LaYRu4Si4 (space group P4/nmm) by r2SCAN meta-GGA → density 7.18 g/cc, decomposition energy (negative if stable) 3 meV atom⁻¹, E_coh 6.14 eV/atom, electronic DOS g(EF) 0.44 per eV per atom
Er₃Sb₅O₁₂ (space group #217) by r2SCAN meta-GGA → compression modulus 76 GPa